First-principles data

| Compound | System | Theory | Remark | Electron effective mass [m_e] |
|---|---|---|---|---|
| KTP-type RbTiPO5 | at 2.5 GPa | GGA-PBEsol | doubtful | 2.14 |